DFT results

InIr<sub>2</sub>Y<sub>2</sub> (space group Immm, No. 71) / hybrid DFT (HSE06) / theoretical E<sub>g</sub> 0.00 eV
AlCuMo<sub>2</sub> (space group I4/mmm, No. 139), in the V<sub>2</sub>CuAl lattice / MS-B86bl / theoretical E<sub>g</sub> 0.00 eV